Simulation summary

GeSi3 (space group R3m, rhombohedral) / GW (G₀W₀@PBE) / calculated E_g (direct) 1.672 eV
Ba3ZrTi2O9 (space group Amm2, orthorhombic) / r²SCAN / calculated E_g (direct) 3.036 eV
Y2ScTaO7 (space group Cmmm, orthorhombic), cell parameters taken from La2ScTaO7 / GGA-PBE / calculated E_g (direct) 2.839 eV
tetragonal perovskite PbTiO3, +1.6% strain applied along the [110] axis / GW (G₀W₀@LDA) / calculated E_g (direct) 3.495 eV
Tl2Ga2S3Te, nanosheet / GLLB-SC / calculated E_g (direct) 0.735 eV
ScBiFe2O6 (space group R3, rhombohedral) / GGA-PBE / calculated E_g (direct) 1.103 eV
AuBr, sheet / PBE0@PBE / calculated E_g (direct) 3.779 eV
Zn3TeO6 (space group R3, rhombohedral) / HSEsol / calculated E_g (direct) 3.062 eV